Computed values

| formula | system | theory | remark | shortest bond length between an Zn atom of the adsorbate and an O atom of the surface [Å] | largest change in Zn-C bond length on adsorption [Å] | largest change in C-H bond length on adsorption [Å] | largest-magnitude change in C-C bond length on adsorption (signed) [Å] |
|---|---|---|---|---|---|---|---|
| ZnEt2 adsorbed on bare rutile GeO2(110) | adsorbed without dissociation, 0.93/nm² | r2SCAN+rVV10 | at best metastable, as a reacted form is lower in r2SCAN+rVV10 | 2.15 | 0.052 | 0.040 | -0.013 |